Simulation summary

clean, 2×1-reconstructed (001) face of silicon, band of the P-H stretch of PH2 bonded to Ge (one mode per cell) at the reacting site after the step PH3(g) → PH2* + H* (at the two atoms of one dimer (bare Ge and bare Ge)), 2.4 nm² cell
functional: rev-vdW-DF2
remark: the product may have lower forms
ν̃_harm: 2243 cm^-1

Q³ α-cristobalite SiO$_2$(101) surface (4.9 SiOH nm⁻²), band of the antisymmetric C-H stretch of CH3 bonded to N (the lower in wavenumber of 2 such; 5 modes per cell) at the reacting site before the step O-Hf(C5H5)(NMe2)2* → O-HfH(C5H5)(NMe2)* + MeN=CH2 (earlier: HfCp(NMe2)3 binds at O-H and loses NMe2 as HNMe2), 1.6 nm² cell
functional: r2SCAN+rVV10
remark: such values missed their lab check in r2SCAN+rVV10
intensity-weighted harmonic frequency ΣI_iω_i/ΣI_i: 3005 cm^-1
ν$_{anh}$ (Morse estimate): 2873 cm^-1
harmonic vibrational frequency upon H-to-D isotopic substitution: 2225 cm^-1